A phosphorus atom occupying an oxygen lattice site in wurtzite ZnO [P63mc, no. 186] (charge 0, spin 1/2, about C1 symmetry, nucleus: Zn with 3 O at 1.94 to 1.97 Å and 1 P at 2.27 Å, 2.27 Å from the atom with the most spin) was studied in r2SCAN on HSE06 geometries (remark: the isotropic part lacks core polarization), where its isotropic ⁶⁷Zn hyperfine coupling a equals 6.68 MHz and its axial ⁶⁷Zn hyperfine coupling b (A∥ = a + 2b) equals 5.57 MHz.

W on In's site next to a vacancy of Zn in InGaZnO4 [P2/m] (Ga and Zn ordered in rows, charge +2, spin 1/2, on the In site with 6 O at a mean 2.19 Å, about C1 symmetry, nucleus: Zn with 4 O at 1.97 to 2.00 Å, 2.0 Å from the atom with the most spin) was studied in PBEsol on HSE06 geometries (remark: not fully relaxed; the isotropic part lacks core polarization), where its isotropic ⁶⁷Zn hyperfine coupling a equals -16.3 MHz and its axial ⁶⁷Zn hyperfine coupling b (A∥ = a + 2b) equals -2.26 MHz.